Computed values

LaMgAl (Imma), compare: mixture by RPBE -> V_RPBE 25.65 A^3/atom, formation energy computed using the RPBE functional -0.307 eV per atom
GeSiO₄ (R3), compare: mixture by RPBE -> V_RPBE 20.14 A^3/atom, formation energy computed using the RPBE functional -2.052 eV per atom
In2Sn7 (R-3m), compare: mixture by RPBE -> V_RPBE 29.12 A^3/atom, formation energy computed using the RPBE functional 0.074 eV per atom
magnesium dioxide (MgO₂) (Pa3̄), compare: mixture by RPBE -> V_RPBE 10.15 A^3/atom, formation energy computed using the RPBE functional -1.507 eV per atom; vs lab value: formation enthalpy = -2.152 eV/atom (298 K)